DFT results

Q: What does DFT-PBEsol give for Au substituting for Ni (site 1 of 2) in Ni2CuAl in I-4m2 (1 in 16)?
A: The density of states within about 0.4 eV of the Fermi energy is 0.665 states/eV per atom.

Q: What does DFT-r2SCAN give for Sn3HgCd2Ag6S6Se6 in P1 (remark: doubtful: the gap is so narrow that the bands may be inverted)?
A: The direction-averaged hole mass mh (harmonic mean) is 0.192 m₀.

Q: What does DFT-PBEsol give for SnGe4Si in I-4m2?
A: The lowest zone-center optical phonon frequency (negative if imaginary) is 53.86 cm^-1.

Task: estimate the DFT-HSE06 result for a film with its surfaces parallel to the (001) planes of Ag4Au3 (about 12 Å thick, with Cd for the outermost Ag).
Answer: calculated energy gap 0.00 eV

Q: What does HSE06+D3 give for BiMgSrI in R-3m?
A: The calculated energy gap is 1.88 eV.

Task: estimate the DFT (LDA) result for a (10-11)-oriented Bi2BaO6 surface in P-31m (3.7 Å film).
Answer: ionization energy 6.34 eV

Q: What does DFT-r2SCAN give for a (11-20)-oriented Bi2Ti3HfP2 surface in P3m1 (7.3 Å film)?
A: The calculated energy gap is 0.00 eV.

Task: estimate the DFT-r2SCAN result for a (10-10)-oriented Pt5Co surface in P-62m (8.2 Å film) (remark: doubtful).
Answer: density of states within about 0.2 eV of the Fermi energy 0.873 states/eV per atom and spin polarization ratio near the Fermi energy -44.60 %

Q: What does HSE12s give for the (11-20) surface of Mg2Pd4AuBi in R-3m (9.1 Å film)?
A: The density of states within about 0.2 eV of the Fermi energy is 0.314 states/eV per atom.

Q: What does BLYP give for a (0001)-oriented Te-I surface (15.9 Å film) (remark: doubtful: it includes the strain energy of another functional's geometry)?
A: The γ_surf is 0.33 J/m^2.

Task: estimate the LAK result for FeB-type HfSi.
Answer: density of states within about 0.4 eV of the Fermi energy 0.240 states/eV per atom

Task: estimate the DFT-PBEsol result for CuZrGe in P4/nmm.
Answer: lowest zone-center optical phonon frequency (negative if imaginary) 102.6 cm^-1

Task: estimate the DFT-r2SCAN result for Lu incorporated on the Ru sublattice (Lu(Ru)) in RuO2 in Pa-3 (1 in 8).
Answer: a-axis length 4.905 angstrom, average distance from the dopant site to its 6 nearest neighbors 2.180 angstrom and change in average atomic volume 4.165 %

Task: estimate the DFT-PBEsol result for LaRhPdP2 in P4/nmm.
Answer: density of states within about 0.2 eV of the Fermi energy 0.385 states/eV per atom, Voigt–Reuss–Hill shear modulus 71.43 GPa, VRH-averaged elastic modulus E 186.1 GPa, c11 249.1 GPa, c12 102.6 GPa and c13 114.1 GPa

Q: What does DFT-r2SCAN give for GaNi2La2 in Cmmm?
A: The a-axis length is 3.949 angstrom, the unit-cell edge length b is 13.93 angstrom, the unit-cell parameter c is 3.910 angstrom, the density is 7.176 g/cm^3, the mean NN distance is 2.710 angstrom and the min. internuclear distance is 2.478 angstrom.

Q: What does DFT-r2SCAN give for a (110)-oriented SnPb3S2Se2 surface in P4/mmm (14.9 Å film)?
A: The γ_surf is 0.23 J/m^2.

Q: What does DFT-PBEsol give for Ni2PtCoSi5 in P3m1?
A: The lowest zone-center optical phonon frequency (negative if imaginary) is 72.52 cm^-1.

Task: estimate the DFT-r2SCAN result for CdZn3RhY in R3m.
Answer: Voigt–Reuss–Hill shear modulus 54.54 GPa, VRH-averaged elastic modulus E 138.2 GPa, ω_max(Γ) of the simulation cell 283.6 cm^-1, mixing energy relative to YRhZn4 and YRhCd4 in the F-43m structure 31.98 meV atom⁻¹, ν_VRH 0.267 and polycrystalline longitudinal elastic wave velocity vl 4.556 km s⁻¹

Q: What does PET-OMAD-S (machine-learned potential) give for YMg4Ca5 in P4/mmm?
A: The V/N is 31.2 Å^3/atom.

Q: What does DFT-r2SCAN give for Hg4Mg2Se5S in P1?
A: The S-wave velocity of the polycrystalline material is 1.530 km s⁻¹ and the Debye temperature (elastic) is 169.5 K.

Task: estimate the DFT-r2SCAN result for a neutral Zr monovacancy (V(Zr)) (13-fold site) in In5Zn2Zr4 in P2/m (33-atom cell).
Answer: average nearest-neighbor outward relaxation at the defect site -0.031 angstrom and largest displacement of a host atom 0.108 angstrom

Task: estimate the PBEsol+SOC result for Bi incorporated on the Ti sublattice (Bi(Ti)) in ilmenite TiNiO3 (1 in 8) (remark: not the ground state).
Answer: total magnetization of the cell 15.06 μ_B, largest on-site spin moment 1.488 μ_B and largest orbital moment magnitude on any atom 0.146 μ_B

Task: estimate the vdW-DF result for the neutral P self-interstitial (P(i)) in α-SrGeP2O8 (48-atom cell).
Answer: total magnetization of the cell 1 μ_B and largest on-site spin moment 0.510 μ_B

Task: estimate the r2SCAN+D3(BJ) result for a neutral Sn monovacancy (V(Sn)) in Sn2ZnMg3O8 in Imm2 (28-atom cell, from the pure elements).
Answer: formation energy E_f 11.18 eV